## monoclinic bismuth orthoborate in P2_1/c
r2SCAN results
VB1–VB2 splitting: 0.57 eV

## Mg4ZnSe5 in R3m
r2SCAN+rVV10 results
VB1–VB2 splitting: 0.00 eV

## orthorhombic LiInSiO4 in Pnma
r2SCAN results
VB1–VB2 splitting: 0.00 eV

## Cd4TeSe3 in Pmm2
r2SCAN+rVV10 results
VB1–VB2 splitting: 0.08 eV

## triclinic C12H10N2O3 in P-1
r2SCAN+rVV10 results
VB1–VB2 splitting: 0.12 eV

## tetragonal Ag2CdSiS4 in I-42m
r2SCAN results
VB1–VB2 splitting: 0.47 eV

## tetragonal Rb4TlCl5 in I4/m
r2SCAN+rVV10 results
VB1–VB2 splitting: 1.08 eV

## rhombohedral NaCa3SbO6 in R-3c
r2SCAN results
VB1–VB2 splitting: 0.00 eV

## monoclinic Pr2MgPtO6 in P2_1/c
r2SCAN results
VB1–VB2 splitting: 0.00 eV

## triclinic C13H14BN3O in P1
r2SCAN+rVV10 results
VB1–VB2 splitting: 0.04 eV

## orthorhombic CsPmCdTe3 in Cmcm
r2SCAN+rVV10 results
VB1–VB2 splitting: 0.06 eV

## triclinic C12H12I3N2Sb in P-1
r2SCAN+rVV10 results
VB1–VB2 splitting: 0.26 eV

## orthorhombic TlTaWO6 in Ima2
r2SCAN results
VB1–VB2 splitting: 0.00 eV

## Tl2B2S5 in Cmcm
r2SCAN+rVV10 results
VB1–VB2 splitting: 0.02 eV

## monoclinic lithium magnesium orthosilicate in P2_1/c
r2SCAN results
VB1–VB2 splitting: 0.00 eV

## orthorhombic BaSr2Te3 in Immm
r2SCAN+rVV10 results
VB1–VB2 splitting: 0.00 eV